Calculated properties

- TiW4 in C2/m: GGA-PBE unit-cell parameter a 13.04 angstrom, unit-cell parameter b 4.486 angstrom, c 2.773 angstrom, density 16.20 g cm⁻³, average nearest-neighbor distance 2.730 angstrom, ∠(a, c) of the conventional cell 98.11 deg
- Pt3Al in I4/mcm: r²SCAN unit-cell parameter a 5.474 angstrom, c 7.888 angstrom
- Sc4In3N7 in C2/m, Sn substitutional on In (site 1 of 2), 1/6 substitution: r²SCAN unit-cell parameter a 10.21 angstrom, unit-cell parameter b 4.565 angstrom, c 7.212 angstrom, ⟨d⟩ from the doped site to its 6 NNs 2.232 angstrom, ΔV/V (per-atom volumes) -0.331 %
- MgZnO2 in P3m1: GGA-PBE unit-cell parameter a 3.296 angstrom, c 10.43 angstrom
- PdNiSi2 in P21: GGA-PBE unit-cell parameter a 4.531 angstrom, unit-cell parameter b 4.921 angstrom, c 4.698 angstrom, density 7.021 g cm⁻³, average nearest-neighbor distance 2.425 angstrom, ∠(a, c) of the conventional cell 92.37 deg
- Ta6NbC7 in R-3m, Si substituting for C (site 4 of 4), 14.3% Si: r²SCAN unit-cell parameter a 3.149 angstrom, c 58.77 angstrom, ⟨d⟩ from the doped site to its 6 NNs 2.803 angstrom, ΔV/V (per-atom volumes) 7.629 %
- MgSi in P-1: GGA-PBEsol unit-cell parameter a 4.326 angstrom, unit-cell parameter b 6.254 angstrom, c 8.887 angstrom, density 2.339 g cm⁻³, average nearest-neighbor distance 2.558 angstrom, minimum nearest-neighbour distance 2.382 angstrom
- ZnSnS3 in R3c: GGA-PBE unit-cell parameter a 6.432 angstrom, c 17.38 angstrom